DFT results

hybrid DFT (HSE06) predicts that a Hf-for-Al substitution adjacent to a Sc-for-Al substitution in 2H-AlN (charge -1, spin 1, about Cs symmetry, nucleus: N with 3 Al at 1.86 to 1.87 Å, 1 Sc at 2.13 Å and 1 Hf at 2.79 Å, 2.79 Å from the atom with the most spin) has a principal component of A(¹⁴N) with the smallest absolute value of 0.23 MHz, an intermediate-magnitude principal value of the ¹⁴N hyperfine tensor of 1.69 MHz, a largest-magnitude principal value of the ¹⁴N hyperfine tensor of 2.51 MHz and a core polarisation term of the ¹⁴N isotropic HFCC of -0.41 MHz.
hybrid DFT (HSE06) gives C on N's site next to C on N's site in h-BN [P63/mmc] (at the measured lattice, charge +1, spin 1/2, about C2v symmetry, nucleus: N with 3 B at 1.44 Å, 2.59 Å from the atom with the most spin) a principal component of A(¹⁴N) with the smallest absolute value of -1.22 MHz, an intermediate-magnitude principal value of the ¹⁴N hyperfine tensor of -1.51 MHz, a largest-magnitude principal value of the ¹⁴N hyperfine tensor of 14.7 MHz and a core polarisation term of the ¹⁴N isotropic HFCC of -5.43 MHz.
hybrid DFT (HSE06) predicts that N on Ga's site in wurtzite GaN [P63mc] (charge -2, spin 1, about C1 symmetry, nucleus: N with 1 N at 1.27 Å and 2 Ga at 1.91 to 1.92 Å, 1.27 Å from the atom with the most spin) (remark: the state is in doubt; the ground state is unsure) has a principal component of A(¹⁴N) with the smallest absolute value of 5.77 MHz, an intermediate-magnitude principal value of the ¹⁴N hyperfine tensor of -6.08 MHz, a largest-magnitude principal value of the ¹⁴N hyperfine tensor of 27.1 MHz and a core polarisation term of the ¹⁴N isotropic HFCC of -14.6 MHz.